First-principles data

Within r2SCAN+D3(BJ), Ga2AlBP3Sb [P3m1, no. 156] is found to have an electronic density of states near the Fermi level (within about 0.2 eV) of 0.131 states/eV per atom.

Within DFT (PBEsol), CdSiCl6 [R-3, no. 148] is found to have a mean atomic volume of 21.7 Å3/atom.

CaAs [P-62m] was studied in PET-MAD-S 1.6 (machine-learned potential), where its formation enthalpy equals -1.27 eV per atom.

Sc2Ta2BC2 [P1, no. 1] was studied in HSE06 hybrid DFT, where its calculated energy band gap equals 0.00 eV.